Calculated properties

Compound & Theory & Remark & Result \\
\hline
N on O's site in amorphous InGaZnO4 & HSE06 hybrid DFT & a learned potential made the glass; not checked against measurements, and a related check on crystals missed; a single hole may be bound too weakly & standard deviation of the (+1/0) charge transition level over sites 0.38 eV; standard deviation of the (0/-1) charge transition level over sites 0.32 eV; site-to-site spread (1σ) in the (+1/0) defect level position above E$_v$ 0.40 eV; site-to-site spread (1σ) in the (0/-1) defect level position above E$_v$ 0.32 eV \\
Zr(cyclo[CCHCHCHCH]) adsorbed on Si-terminated ZrSi2(021) (axes c < a < b) & rev-vdW-DF2 & this method missed its lab check & formation energy referenced to solid Zr and gas-phase CH$_4$ and H$_2$ 3.63 eV \\